First-principles data

RPBE predicts that a single Cu adatom on the Mo(110) surface alloy with 25 at.% Pt in the outermost layer (remark: not checked against measurements; the added element's arrangement is assumed) has a minimum activation energy for surface diffusion by hopping of 0.365 eV and an energy barrier for the exchange mechanism with a surface atom of 0.639 eV.
r2SCAN+rVV10 predicts that an isolated Au adatom on single-layer MoS₂ (remark: this method missed its lab check on barriers) has a minimum activation energy for surface diffusion by hopping of 0.078 eV.